First-principles data

Task: estimate the DFT (r2SCAN) result for CeCrOSe2 in No. 12.
Answer: μ0M 0.50 T and spin polarisation P(EF) 100 %